DFT results

| formula | case | theory | remark | result |
|---|---|---|---|---|
| Si$_{0.5}$Ge$_{0.5}$(100)-2×1 with one Cl saturating the dangling bond of each dimer atom | etch step (*Si)GeCl3 + H(g) → *Si• + GeHCl3(g) (H• breaking the last Ge-Si back bond, from the Ge side; once the site has reacted with 2 Cl2), at a site with one Ge that starts bonded to Cl at 2.18, Cl at 2.18, Cl at 2.20, Cl at 2.77 and Si at 2.53 Å, whose 2.53 Å bond breaks, 1.22 nm² cell | HSE06-D3(BJ)//r2SCAN+rVV10 | not checked against measurements; includes the strain of a crowded layer; may include the relief of strain in an etched pit; one random arrangement of the alloy; other bonds change too | energy of the separated products relative to the separated reactants -3.41 eV |
| reaction Al(C2H5)(Cp)* → Al(Cp)* + C2H5* on Al/Cu-terminated θ-CuAl2(101) | - | optB88-vdW//rev-vdW-DF2 | this method puts whole depositions too far uphill | reaction energy at infinite separation of the adsorbed species -0.07 eV |
| surface reaction N$_{2}$O* → NO* + N* over Mo(110) in the presence of 2.3 adsorbed acac groups per nm² | 1.75 nm² cell, acac: acetylacetonate | rev-vdW-DF2 | not checked against measurements; the layer rearranges into a higher form than its reference, and a lower one may exist; an adsorbed state may be short-lived; it may split as it lands; the layer has a lower arrangement that the search missed | reaction energy at infinite separation of the adsorbed species -1.90 eV |
| RhCl(PF3)2(a) → RhCl(PF3)(a) + PF3(a) on the rhodium (100) surface | - | r2SCAN+rVV10//rev-vdW-DF2 | this method puts whole depositions too far uphill; a bond is so stretched that an adsorbate may be little more than its pieces | reaction energy at infinite separation of the adsorbed species -0.18 eV |
| reaction Hf(CH3O)(MeCp)* → Hf(CH3O)* + (MeCp)* on Si-terminated HfSi(210) (axes b < c < a) | - | r2SCAN+rVV10//rev-vdW-DF2 | this method puts whole depositions too far uphill | reaction energy at infinite separation of the adsorbed species 1.87 eV |
| the reaction PtO(MeCp)* → Pt(MeCp)* + O* on Pt(111) | - | rev-vdW-DF2 | this method puts whole depositions too far uphill; an adsorbate's ring lies on the surface, and has nearly left its metal | reaction energy at infinite separation of the adsorbed species -0.35 eV |
| step AlI* → Al* + I* on the Al/Co-terminated CoAl(110) surface with a P precoverage of 5.5 nm⁻² | surface cell area 0.91 nm² | rev-vdW-DF2 | this method puts whole depositions too far uphill; the program warned about an electronic state | reaction energy at infinite separation of the adsorbed species 0.74 eV |
| bond scission of adsorbed Mo(PF$_{3}$)$_{6}$ that gives Mo(PF$_{3}$)$_{5}$* and PF$_{3}$* on the Si-terminated (110) surface of Mo$_{5}$Si$_{3}$ | - | RPBE//rev-vdW-DF2 | this method puts whole depositions too far uphill | reaction energy at infinite separation of the adsorbed species 0.47 eV |
| otherwise pristine GaP(110) surface | reaction Ga(C2H5)2* → GaC2H5* + H* + C2H4(g) (β-hydride elimination; the group's β H atom goes to a surface Ga atom that is three or more bonds from its site) at two bonded surface atoms (Ga-H and P-Ga(C2H5)2), 1.25 nm² supercell | HSE06-D3(BJ)//r2SCAN+rVV10 | not checked against measurements | energy of the separated products relative to the initial state 1.53 eV; ΔE$_{rxn}$ to the adsorbed products, prior to product desorption 0.87 eV; energy of desorption of the volatile reaction product 0.66 eV |
| the reaction SiH4* + I* → SiH3* + HI* on Si-terminated hexagonal MoSi2(10-11) | - | RPBE//rev-vdW-DF2 | not checked against measurements; the surface itself rearranges | reaction energy at infinite separation of the adsorbed species 0.70 eV |
| reaction NiCp(NO)* + H* → Ni(NO)* + CpH* on Al-terminated NiAl(100) | - | optB88-vdW//rev-vdW-DF2 | this method puts whole depositions too far uphill; an adsorbate's ring lies on the surface, and has nearly left its metal | reaction energy at infinite separation of the adsorbed species -0.14 eV |
| reaction Si3H8* → SiH3SiHSiH3* + H* on Si-terminated MnP-type RhSi(011) (axes b < a < c) precovered with 4.4 PF3 per nm² | surface cell area 1.58 nm² | r2SCAN+rVV10//rev-vdW-DF2 | not checked against measurements; it may split as it lands; an adsorbed state may be short-lived | reaction energy at infinite separation of the adsorbed species -0.20 eV |
| dissociation of adsorbed Mo(NH$_{3}$)I$_{2}$ into adsorbed Mo(NH$_{3}$)I and I on Mo/N-terminated β-Mo$_{2}$N(001) | - | RPBE//rev-vdW-DF2 | this method puts whole depositions too far uphill | reaction energy at infinite separation of the adsorbed species -0.24 eV |
| SiH$_{2}$Cl$_{2}$* dissociation to SiH$_{2}$Cl* and Cl* on the Co/Si-terminated CoSi(100) surface at a preadsorbed PF$_{3}$ coverage of 4.3 nm⁻² | surface cell area 1.17 nm² | rev-vdW-DF2 | not checked against measurements | reaction energy at infinite separation of the adsorbed species -0.32 eV |
| reaction Ru(chd)(CO)3* → Ru(cyclo[CH2CHCHCHCHCH])(CO)3* + H* on Al/Ru-terminated RuAl(110) | chd: 1,3-cyclohexadiene | optB88-vdW//rev-vdW-DF2 | this method puts whole depositions too far uphill; a ligand is bound by another atom than usual | reaction energy at infinite separation of the adsorbed species -0.22 eV |
| bond-breaking step CH$_{3}$CH$_{2}$I* → CH$_{3}$CHI* + hydrogen adatom on ruthenium (0001) with a preadsorbed CH$_{3}$ density of 5.9 nm⁻² | surface cell area 1.02 nm² | rev-vdW-DF2 | not checked against measurements; an adsorbed state may be short-lived | reaction energy at infinite separation of the adsorbed species 0.17 eV |
| hydroxylated h-La$_{2}$O$_{3}$(0001) with 10.0 OH/nm² | reaction O-H* + O-AlCl2* → (O)2AlCl* + HCl (later ligand exchange; following O-H* + AlCl3 → O-AlCl2* + HCl; the grafted Al is bonded to one O and one OH of the surface), 1.20 nm² surface cell | ωB97M-V//r2SCAN+rVV10 | not checked against measurements; the initial surface has a lower form | reaction energy including product desorption 1.61 eV |
| otherwise hydrogen-covered InN(0001) surface | reaction SiH3* + H* → SiH4(g) (recombinative desorption) at two neighbouring top atoms (In-SiH3 and In-H), 75% H coverage of the top-layer atoms, lateral cell area 1.30 nm² | HSE06-D3(BJ)//r2SCAN+rVV10 | not checked against measurements; its electronic state is in doubt | reaction energy with products still adsorbed 0.83 eV; desorption energy of the volatile product 0.58 eV |
| 4H-SiC(0001) surface with each topmost Si atom terminated by one H atom | etch step (*C)3Si• + F2(g) → (*C)3SiF + F(g) (the dangling bond taking F from F2), 0.98 nm² surface cell | HSE06-D3(BJ)//r2SCAN+rVV10 | not checked against measurements; on the hexagonally stacked one of this polytype's two terraces; other bonds change too | energy of the separated products relative to the separated reactants -5.04 eV; reaction energy from separated reactants to adsorbed products -7.17 eV; E$_{des}$ of the gaseous product 2.13 eV |
| otherwise H-passivated Ge(111) surface | reaction F* + H* → HF(g) (recombinative desorption) at two neighbouring top atoms (Ge-F and Ge-H), 1.25 nm² surface cell | r2SCAN+rVV10 | not checked against measurements | reaction energy including product desorption 2.07 eV; reaction energy with products still adsorbed 1.67 eV; desorption energy of the volatile product 0.40 eV |
| amorphous-phase InGaZnO$_{4}$ | reaction Ga-O + HCl → Ga-Cl + H-O of one molecule with one Ga-O bond, attack on Ga with 5 O ligands, at one bond of length 1.87 Å selected for a low TS, leaving O attached to 2 Ga and 1 Zn at 115° and 123° relative to the bond | PBE0-D3(BJ) on r2SCAN+rVV10 geometries | the same calculation in r2SCAN+rVV10 missed its lab check on reaction energies; a learned potential made the glass; other bonds change too; the search is unsure in glasses with a metal; the molecule falls apart with no barrier; the attacked bond doesn't fully break; includes a lasting rearrangement of the glass | reaction energy ΔE referenced to the isolated molecule and the bare glass, negative if favorable -0.54 eV |
| C$_{2}$H$_{5}$* → C$_{2}$H$_{4}$* + H* step on Al-terminated D0₂₃-ZrAl$_{3}$(110) | - | optB88-vdW//rev-vdW-DF2 | not checked against measurements | reaction energy at infinite separation of the adsorbed species 0.08 eV |
| decomposition of chemisorbed or physisorbed Hf(NH$_{3}$)F$_{3}$ to surface-bound Hf(NH$_{3}$)F$_{2}$ and F on Hf/N-terminated HfN(100) | - | rev-vdW-DF2 | this method puts whole depositions too far uphill | reaction energy at infinite separation of the adsorbed species 0.04 eV |
| H-precovered Si$_{0.25}$Ge$_{0.75}$(001)-(2×1), reaction site excepted | reaction Cl* + H* → HCl(g) (recombinative desorption) at neighbouring atoms of two dimers in one row (Si-Cl and Si-H), 2.51 nm² surface cell | HSE06-D3(BJ)//r2SCAN+rVV10 | not checked against measurements; one random arrangement of the alloy | reaction energy including product desorption 3.19 eV; reaction energy with products still adsorbed 2.93 eV; desorption energy of the volatile product 0.25 eV |